Calculated properties

## AlGaSrTe4 (P4/nbm)
PET-OMat-S (machine-learned potential) results
volume: 34 Å³ per atom

## AlNaAsH (P63mc), at 3 GPa
PBEsol+D3(BJ)-ATM results
static dielectric constant: 10